Calculated properties

## Sr$_{2}$NiCu$_{3}$Ga$_{2}$ in R3m, rhombohedral
r²SCAN+rVV10 results
mass density: 5.83 g/cm³
energy above the convex hull of competing phases: 8 meV/atom
cohesive energy of the solid: 3.69 eV/atom
density of states at the Fermi level: 0.47 per eV per atom

## α-potassium acid fluoride
r²SCAN+rVV10 results
mass density: 2.51 g/cm³
energy above the convex hull of competing phases: -47 meV/atom
cohesive energy of the solid: 3.72 eV/atom
lab value: density = 2.37 g/cm³ (tetragonal, 298 K)

## Tl$_{3}$ScCl$_{6}$ in P2$_{1}$/c, monoclinic
DFT-r2SCAN results
mass density: 4.77 g/cm³
energy above the convex hull of competing phases: 14 meV/atom
cohesive energy of the solid: 3.53 eV/atom

## CaFeAgAs2 in P21/c
DFT-r2SCAN results
mass density: 5.58 g/cm³
energy above the convex hull of competing phases: 13 meV/atom
cohesive energy of the solid: 3.64 eV/atom